Simulation summary

Within GGA-PBEsol, CoAg3 (Pmm2) (+1.5% uniaxial strain along [100]) (remark: doubtful) is found to have a mean magnitude of the group velocity on the Fermi surface of 2.513 10⁵ m/s.